- Zr3Hf5Si8 in #25, at 2 GPa: WC electronic density of states near the Fermi level (within about 0.4 eV) 0.470 states/eV per atom
- Pb4SSe2Te in #8, +0.75% biaxial strain in the (100) plane: MACE-MPA-0 (machine-learned potential) elastic strain energy 0.598 meV atom⁻¹, average in-plane normal stress (+ tensile, − compressive) 0.409 GPa